Crystal  Space group  Method  Result
Li$_{2}$VCoAs$_{2}$  P$\bar{4}$m2, No. 115  DFT-PBE  formation energy -0.5 eV per atom
HeCuF3  R-3c  DFT (r2SCAN)  computed least direct gap 1.41 eV